{"formula": "K3CoO3", "sg": "P63/m", "xc": "r²SCAN+U", "site-resolved magnetic moment (Co) [μ_B]": 2.65, "site-resolved magnetic moment (O) [μ_B]": 0.32}
{"formula": "Eu4CmS5", "sg": "I4/mmm, tetragonal", "xc": "DFT (r2SCAN)", "site-projected magnetic moment of curium [μ_B]": -6.70}
{"formula": "Rb3CuBr5", "sg": "Ibam", "xc": "r²SCAN+rVV10", "site-resolved magnetic moment (Cu) [μ_B]": 0.52}
{"formula": "NpO8PuY2", "sg": "Pmmm, orthorhombic", "xc": "DFT (r2SCAN)", "site-resolved magnetic moment (Np) [μ_B]": 1.32, "site-resolved magnetic moment (Pu) [μ_B]": 3.53}
{"formula": "Hf2NbCo", "sg": "P4/mmm", "xc": "DFT (r2SCAN)", "site-resolved magnetic moment (Hf) [μ_B]": -0.07, "site-resolved magnetic moment (Nb) [μ_B]": -0.09, "site-resolved magnetic moment (Co) [μ_B]": 1.37}
{"formula": "FeSn3", "sg": "I41/acd", "xc": "DFT (r2SCAN)", "site-resolved magnetic moment (Fe) [μ_B]": 2.48}
{"formula": "F6GdV", "sg": "Fm-3m, cubic", "xc": "r²SCAN+U", "site-resolved magnetic moment (Gd) [μ_B]": 6.84, "site-resolved magnetic moment (V) [μ_B]": -1.54}
{"formula": "V2MnPd6", "sg": "C2/m", "xc": "DFT (r2SCAN)", "site-resolved magnetic moment (V) [μ_B]": -1.95, "site-resolved magnetic moment (Mn) [μ_B]": 3.94}
{"formula": "Cl4O2PuTl2", "sg": "C2/m, monoclinic", "xc": "r²SCAN+U", "site-resolved magnetic moment (Pu) [μ_B]": 1.63, "site-resolved magnetic moment (O) [μ_B]": -0.11}
{"formula": "MoNbNi14", "sg": "P4/mmm, tetragonal", "xc": "DFT (r2SCAN)", "site-resolved magnetic moment (Nb) [μ_B]": -0.08, "site-resolved magnetic moment (Mo) [μ_B]": -0.05}
{"formula": "AgF8SrZn2", "sg": "I-4, tetragonal", "xc": "DFT (r2SCAN)", "site-resolved magnetic moment (Ag) [μ_B]": 0.60}
{"formula": "EuGe2Na4S6", "sg": "C2, monoclinic", "xc": "DFT (r2SCAN)", "site-resolved magnetic moment (Eu) [μ_B]": 6.84}
{"formula": "Cu2MnGaTe4", "sg": "I-42m", "xc": "r²SCAN+rVV10", "site-resolved magnetic moment (Cu) [μ_B]": -0.11, "site-resolved magnetic moment (Mn) [μ_B]": 4.19, "site-resolved magnetic moment (Te) [μ_B]": -0.06}
{"formula": "K2PuTe6U2", "sg": "C2/m, monoclinic", "xc": "r²SCAN+rVV10", "site-resolved magnetic moment (U) [μ_B]": 2.46, "site-resolved magnetic moment (Pu) [μ_B]": 4.97}
{"formula": "F6KNbRb", "sg": "P-31c, trigonal", "xc": "DFT (r2SCAN)", "site-resolved magnetic moment (Nb) [μ_B]": 0.48}
{"formula": "LiBaUTe3", "sg": "Cmcm", "xc": "r²SCAN+rVV10", "site-resolved magnetic moment (U) [μ_B]": 2.78}
{"formula": "Gd3Ni", "sg": "Pnma, orthorhombic", "xc": "DFT (r2SCAN)", "site-resolved magnetic moment (Ni) [μ_B]": -0.11}
{"formula": "RbMnCrF6", "sg": "P312", "xc": "r²SCAN+U", "site-resolved magnetic moment (Mn) [μ_B]": 4.28, "site-resolved magnetic moment (Cr) [μ_B]": 2.43, "site-resolved magnetic moment (F) [μ_B]": 0.04}
{"formula": "Ce8S17V", "sg": "C2/m, monoclinic", "xc": "DFT (r2SCAN)", "site-resolved magnetic moment (V) [μ_B]": 1.52}
{"formula": "Cl5EuRb2", "sg": "Pnma, orthorhombic", "xc": "r²SCAN+rVV10", "site-resolved magnetic moment (Eu) [μ_B]": 6.17}
{"formula": "kukharenkoite-(Ce) (Ba2C3CeFO9)", "xc": "r²SCAN+U", "site-resolved magnetic moment (Ce) [μ_B]": 0.95}
{"formula": "Ir3O9Sr2", "sg": "I23, cubic", "xc": "DFT (r2SCAN)", "site-resolved magnetic moment (Ir) [μ_B]": 0.29}
{"formula": "TaTe8V3", "sg": "R-3m, rhombohedral", "xc": "r²SCAN+rVV10", "site-resolved magnetic moment (Ta) [μ_B]": 0.11, "site-resolved magnetic moment (V) [μ_B]": 1.74}
{"formula": "FeNiPt2", "sg": "Pmmm, orthorhombic", "xc": "DFT (r2SCAN)", "site-resolved magnetic moment (Fe) [μ_B]": 3.38, "site-resolved magnetic moment (Ni) [μ_B]": 0.94, "site-resolved magnetic moment (Pt) [μ_B]": 0.40}
{"formula": "Ag3CuO6Rh2", "sg": "C2/m, monoclinic", "xc": "r²SCAN+U", "site-resolved magnetic moment (Cu) [μ_B]": 0.81, "site-resolved magnetic moment (Rh) [μ_B]": 0.14}
{"formula": "Ti2V11", "sg": "R-3m, rhombohedral", "xc": "DFT (r2SCAN)", "site-resolved magnetic moment (Ti) [μ_B]": -0.60}
{"formula": "Fe2O9Sr3Ti", "sg": "P4/mmm, tetragonal", "xc": "r²SCAN+U", "site-resolved magnetic moment (Fe) [μ_B]": 3.49}
{"formula": "Ca2CuF6", "sg": "Cmce, orthorhombic", "xc": "r²SCAN+U", "site-resolved magnetic moment (Cu) [μ_B]": 0.79}
{"formula": "CrZn8", "sg": "I4/mmm, tetragonal", "xc": "DFT (r2SCAN)", "site-resolved magnetic moment (Cr) [μ_B]": 3.43}
{"formula": "FeGeY", "sg": "I4/mmm, tetragonal", "xc": "DFT (r2SCAN)", "site-resolved magnetic moment (Y) [μ_B]": -0.21, "site-resolved magnetic moment (Fe) [μ_B]": 2.81, "site-resolved magnetic moment (Ge) [μ_B]": -0.03}
{"formula": "Cs2F8Np", "sg": "I4/mmm, tetragonal", "xc": "r²SCAN+U", "site-resolved magnetic moment (Np) [μ_B]": 0.96}
{"formula": "I5Pu2", "sg": "C2/c, monoclinic", "xc": "r²SCAN+U", "site-resolved magnetic moment (Pu) [μ_B]": 5.33}